First-principles data

a-SiO₂ with a surface OH coverage of 4.1 per nm², bis(ethylcyclopentadienyl)ruthenium adsorbed on a full inhibitor layer of butyl(dimethylamino)dimethylsilane (bound by SiMe2(nBu)(NMe2) + H* → SiC6H15* + C2H7N; 2.1 per nm²), 1.45 nm² cell by transition-state theory on optB88-vdW//r2SCAN+rVV10 (remark: not checked against measurements; one patch of a glass that a learned potential made; the slab has a lower form; with estimated vibrations) => Arrhenius activation energy of molecular desorption at 250 °C 0.87 eV, log10 of the molecular desorption rate constant in s⁻¹ at 150 °C 7.9, log10 of the molecular desorption rate constant in s⁻¹ at 250 °C 9.9, log10 of the molecular desorption rate constant in s⁻¹ at 350 °C 11.2
interstitial H near the Si₄O₅N₂/Si(001) interface, 0.9 Å into the Si from interface 1, bonded to 1 N at charge +1, bonded to 1 Si at charge -1 by HSE06 (remark: one site in one model; a metastable level; a lower state of another sort isn't counted; this method missed its lab check) => ε(0/-1) − E_VBM, Si 0.35 eV, (0/-1) charge transition level below the CBM of Si 0.78 eV, thermodynamic charge-state transition energy (0/-1) measured from the valence band top of amorphous Si₄O₅N₂ 2.84 eV, separation between the amorphous Si₄O₅N₂ conduction-band edge and the 0/-1 trap level, E_C − E_t 3.16 eV
S on the clean (1̄11) surface of monoclinic ZrO₂, coverage 0.75 per nm² by r2SCAN+rVV10 => shortest S_ads–Zr_surf bond distance 2.63 Å, shortest S_ads–O_surf bond distance 1.72 Å
CCHCHO(ads) on Ru(0001) by rev-vdW-DF2 (remark: this method missed its lab check) => ΔE_f (vs. CH₄(g), H₂O(g), H₂(g)) 2.66 eV